Computed values

Pd2GaS3 (space group No. 8) / HSE06 (remark: doubtful: it includes the strain energy of another functional's geometry) / ΔH_f: -0.52 eV atom⁻¹
SrPdSb (space group P63/mmc), Bi substituting for Sb, 1 in 8 / LDA / D(E) averaged from about 0.4 eV below to about 0.4 eV above E_F: 0.691 states/eV per atom